compound & symmetry & case & functional & remark & E_surf [J/m²] \\
\hline
intermetallic La2MgPd2(310) surface & P4/mbm, No. 127 & - & DFT-r2SCAN & - & 0.97 \\
lanthanum nickel carbide LaNiC2 & Amm2, No. 38 & (100) slab, no spin & DFT-r2SCAN & - & 1.55 \\
intermetallic Hf2VIr3(01-12) surface & R-3m, No. 166 & - & DFT-r2SCAN & - & 2.49 \\
Cs2CeB6O12(0001) surface & R-3, No. 148 & - & r2SCAN+rVV10 & - & 0.24 \\
Cs2Cu(SH)S(001) surface & P2_1/m, No. 11 & - & r2SCAN+rVV10 & - & 0.19 \\
intermetallic BaNi12Be6(01-12) surface & R-3m, No. 166 & no spin & DFT-r2SCAN & - & 2.00 \\
barium bismuth aluminum oxide Ba3BiAlO3 & P2_1/m, No. 11 & (001) slab & r2SCAN+rVV10 & - & 0.49 \\
AcN & P63mc & (21-30) surface & r2SCAN+rVV10 & - & 0.90 \\
intermetallic Li2Nb8Rh7Pt2(001) surface & I4/mmm, No. 139 & - & r2SCAN+rVV10 & - & 0.53 \\
Hf2N2Po & Immm & (001) surface, another cut & r2SCAN+rVV10 & may be polar & 1.30 \\
AcGaGe & P3m1 & (01-11) surface & DFT-r2SCAN & - & 0.85 \\
cesium carbide Cs3C8 & P-6m2, No. 187 & (0001) slab & r2SCAN+rVV10 & - & 0.12 \\
neodymium magnesium titanium oxide Nd2MgTiO6 & P2_1/m, No. 11 & (11-1) slab & DFT-r2SCAN & - & 1.52 \\
hafnium tin sulfide HfSnS3 & Pnma, No. 62 & (001) slab & r2SCAN+rVV10 & - & 0.22 \\
intermetallic Pt2Hg(111) surface & Fd-3m, No. 227 & - & DFT-PBE & - & 0.57 \\
cadmium bromide CdBr & P-3m1, No. 164 & (0001) slab & r2SCAN+rVV10 & - & 0.10 \\